r²SCAN run on Mn2NiGe (space group #139) finished: volume = 13 Å³/atom
r2SCAN+rVV10 run on Hf2O3Se (space group #14) finished: volume = 13 Å³/atom
r²SCAN run on RaBaGe (space group #216) finished: volume = 45 Å³/atom
r²SCAN run on Ti7Si3 (space group #69) finished: volume = 16 Å³/atom